compound	symmetry	case	theory	remark	computed Eg [eV]
monoclinic NbCo2CsSe6	C2	-	DFT-HSE06	-	0.91
orthorhombic ScSeI	Pmmn	-	DFT-HSE06	-	2.08
Sm3SbO7	Amm2	-	r2SCANh	4f levels left out	4.75
NaVWO6	R3	no spin	DFT-r2SCAN	-	2.46
beta-HfNI	-	-	DFT-HSE06	-	1.76
rhombohedral GaSiS	R-3m	-	DFT-HSE06	-	1.85
Hg4O	Pmma	-	r2SCAN+rVV10	-	0.00
monoclinic ordered BiI2.5Cl0.5	Cm	-	r2SCAN+rVV10	-	2.60